Computed values

bare Co(0001), reaction Ru(EtCp)(NC4H4) → C11H12NRu* + H* (by C-H scission; Ru(EtCp)(NC4H4) = (ethylcyclopentadienyl)(pyrrolyl)ruthenium), 0.84 nm² cell; rev-vdW-DF2//r²SCAN+rVV10 (remark: not checked against measurements); reaction energy from the separated reactants to the adsorbed products -1.91 eV
monoclinic HfO2 [P21/c], F on O's site next to interstitial F, in its lowest form at each charge; DD-r²SCAN (remark: not checked against measurements); Ω_rel for q = -1 with E_F at the valence-band maximum 4.7 Å^3; relaxation volume for q = -1, E_F at the CBM 3.4 Å^3
α-cristobalite SiO2(101) with 4.9 single silanols per nm², etch step (*O)2SiF2 + H2(g) → (*O)SiHF2 + *OH (H2 breaking the Si-O back bond; once the site has reacted with 1 HF), 1.63 nm² cell; transition-state theory on HSE06-D3(BJ)//r²SCAN+rVV10 with a CCSD(T) cluster correction (remark: r2SCAN+rVV10 missed its lab check on barriers); log10 of the rate of passage through the TS in s⁻¹ per free site from the gas-phase reactant at 1 Torr and 25 °C -40.3; log10 of the rate of passage through the TS in s⁻¹ per free site from the gas-phase reactant at 1 Torr and 250 °C -21.7; log10 of the rate of passage through the TS in s⁻¹ per free site from the gas-phase reactant at 1 Torr and 600 °C -11.8
amorphous Ga-Zn oxide (Ga:Zn = 1:2), Zn atom (bonded to 4 O at 1.87 to 2.00 Å), defect-free, quenched sample 2; r²SCAN (remark: such values missed their lab check; a learned potential made the glass); nuclear quadrupole coupling constant C_Q of ⁶⁷Zn -16.9 MHz; EFG asymmetry parameter η 0.25